B₂C₁₈O₄F₁₂ (space group P2₁/c) by r2SCAN+rVV10 → magnitude of the lattice energy 226.4 kJ/mol
C6H12O (space group Pc) by r2SCAN+rVV10 → magnitude of the lattice energy 87.7 kJ/mol
arsenolite (arsenic trioxide) (space group Fd3̄m) by r2SCAN+rVV10 → magnitude of the lattice energy 132.9 kJ/mol